crystal  symmetry  theory  DOS within ~0.4 eV of E_F [states/eV per atom]
Cu3Ge  P63/mmc  optPBE-vdW  0.280
ZrTiAs  I4/mmm, #139  SCAN+rVV10  0.559